First-principles data

Crystal	System	Theory	Remark	Result
low-cristobalite SiO₂(101) carrying 4.9 single (Q³) SiOH groups per 100 Å²	reaction O-H* + Al2Me6 → O-Al2Me5* + CH4 (first ligand exchange), lateral cell size 1.63 nm²	r2SCAN+rVV10	-	change in slab dipole per cell along the outward normal from before to after the step, once any volatile product has left 0.08 e Å
H-terminated Ge(111) (one H per surface Ge atom)	etch step (*Ge)GeF3 + HF(g) + H2O(g) → *GeH + GeF4(g) + H2O(g) (HF breaking the last Ge-Ge back bond, with H2O as the proton's relay; once the site has reacted with 2 HF), 1.25 nm² slab model	r2SCAN+rVV10	may include the relief of strain in an etched pit; other bonds change too; the product probably lies well above its usual form	change in supercell dipole along the outward surface normal, from the pre-reaction surface to the post-reaction surface free of gaseous products 0.56 e Å
Si₀.₅Ge₀.₅(100)-(2×1):Cl (one Cl per dimer atom)	etch step (*Si)GeCl3 + *Si-Cl → *Si-*Si + GeCl4(g), where the two that stay were already bonded before the step (GeCl4 leaving, with a neighbour's Cl; once the site has reacted with 2 HCl), reaction site: Ge, initial bonds to Cl: 2.15, 2.15 and 2.15 Å, to Si: 2.43 Å, bond broken: 2.43 Å, cell area: 1.22 nm²	r2SCAN+rVV10	includes the strain of a crowded layer; may include the relief of strain in an etched pit; one random arrangement of the alloy	change in supercell dipole along the outward surface normal, from the pre-reaction surface to the post-reaction surface free of gaseous products 0.04 e Å